DFT results

K3Fe2Cl8 (P-1) by r2SCAN+U+rVV10 => closest Fe–Cl contact distance 2.24 Å, closest K–Cl contact distance 3.03 Å
NbSiSe (P4/nmm) by r2SCAN+rVV10 => Si–Si nearest-neighbor distance 2.42 Å, closest Nb–Si contact distance 2.63 Å, closest Nb–Se contact distance 2.71 Å
La4NiIn (P21/m) by r2SCAN => closest La–Ni contact distance 2.67 Å, closest La–In contact distance 3.27 Å
Co4V3LiSb4 (I-42m) by r2SCAN => closest V–Co contact distance 2.42 Å, closest Co–Sb contact distance 2.43 Å, closest Li–Co contact distance 2.65 Å
Zn3Au12Mn (P-6m2) by r2SCAN => Au–Au nearest-neighbor distance 2.82 Å, closest Au–Zn contact distance 2.85 Å, closest Mn–Au contact distance 2.87 Å
Sr(SH)2·2H2O (C2/m) by r2SCAN+rVV10 => closest O–H contact distance 0.98 Å, closest H–S contact distance 1.35 Å, closest Sr–O contact distance 2.56 Å
Cu2BaCs2F7 (I4/mmm) by r2SCAN => closest Cu–F contact distance 1.98 Å, closest Ba–F contact distance 2.78 Å, closest Cs–F contact distance 3.04 Å
AuMnY2C (P4/mmm) by r2SCAN => closest Mn–C contact distance 1.96 Å, closest Y–C contact distance 2.47 Å, closest Y–Au contact distance 3.15 Å
Ti2PdCu (Pmmm) by r2SCAN => Ti–Ti nearest-neighbor distance 2.63 Å, closest Ti–Cu contact distance 2.72 Å, closest Pd–Cu contact distance 2.75 Å
C20H18N2O8 (P-1) by r2SCAN+rVV10 => closest H–O contact distance 1.04 Å, closest C–H contact distance 1.08 Å, closest H–N contact distance 1.09 Å, closest C–O contact distance 1.22 Å, closest C–N contact distance 1.34 Å
NpLa3Tl3S8 (R-3m) by r2SCAN+rVV10 => closest Np–S contact distance 2.71 Å, closest La–S contact distance 2.87 Å, closest Tl–S contact distance 3.24 Å
PtAg2I6 (P-31m) by r2SCAN+rVV10 => closest Pt–I contact distance 2.70 Å, closest Ag–I contact distance 3.00 Å
ScNiCuAl (F-43m) by r2SCAN => closest Ni–Al contact distance 2.64 Å, closest Sc–Cu contact distance 2.64 Å, closest Sc–Ni contact distance 2.64 Å
LaSrSi2 (Cmcm) by r2SCAN => Si–Si nearest-neighbor distance 2.45 Å, closest La–Si contact distance 3.17 Å, closest Sr–Si contact distance 3.30 Å
Ti3MgLa2Ca2O12 (P1) by r2SCAN => closest Ti–O contact distance 1.90 Å, closest Mg–O contact distance 2.03 Å, closest Ca–O contact distance 2.34 Å, closest La–O contact distance 2.37 Å
Ga3Rh8Mn4Ge (R-3m) by r2SCAN => closest Mn–Rh contact distance 2.57 Å, closest Rh–Ge contact distance 2.57 Å, closest Rh–Ga contact distance 2.60 Å
MnSe2O5 (Pbcn) by r2SCAN+U => closest Se–O contact distance 1.66 Å, closest Mn–O contact distance 2.18 Å
Na2ZnMn2O6 (C2/m) by r2SCAN+U => closest Mn–O contact distance 1.91 Å, closest Zn–O contact distance 2.04 Å, closest Na–O contact distance 2.33 Å
Ni2HfLaSi2 (P-3m1) by r2SCAN => closest Ni–Si contact distance 2.38 Å, closest Hf–Ni contact distance 2.68 Å, closest La–Si contact distance 3.19 Å
Fe2Dy3Si3 (Cmcm) by r2SCAN => closest Fe–Si contact distance 2.37 Å, closest Dy–Si contact distance 2.89 Å
MoAg3Cl7 (Cm) by r2SCAN+U+rVV10 => closest Mo–Cl contact distance 2.34 Å, closest Ag–Cl contact distance 2.48 Å
C7H6AgI2NS (P21/c) by r2SCAN+rVV10 => closest Ag–I contact distance 2.82 Å
SnZn3Ag12 (P4/mmm) by r2SCAN => Ag–Ag nearest-neighbor distance 2.84 Å, closest Ag–Zn contact distance 2.84 Å, closest Ag–Sn contact distance 2.91 Å
Ni3Ta2B2 (Cmmm) by r2SCAN => B–B nearest-neighbor distance 1.78 Å, closest Ni–B contact distance 2.22 Å, Ni–Ni nearest-neighbor distance 2.37 Å, closest Ta–B contact distance 2.38 Å